DFT results

PBEsol predicts that CuCNSe (space group P63mc) has a mean electron effective mass of 0.47 m_e.
PET-OMAD-S (machine-learned potential) gives HfGeTe (space group P4/nmm) a shear modulus (Hill average) of 56.97 GPa, a Young's modulus (Hill average) of 143.2 GPa, an elastic constant C11 of 154.1 GPa, an elastic constant C12 of 76.55 GPa, an elastic constant C13 of 71.08 GPa and an elastic constant C33 of 140.5 GPa.
r²SCAN+D3(BJ)-ATM gives Cu2HgSnSe3Te (space group Cm) (-1.5% (010) biaxial strain, out-of-plane dimension fixed) a density of states within about 0.2 eV of the Fermi level of 0.050 states/eV per atom, an energy relative to the unstrained cell of 5.103 meV/atom and a mean in-plane stress, positive in tension of -2.182 GPa.
r2SCAN predicts that Sn3S2Se (space group Immm) has a lowest optical phonon at the zone centre (negative if imaginary) of -92.07 cm⁻¹.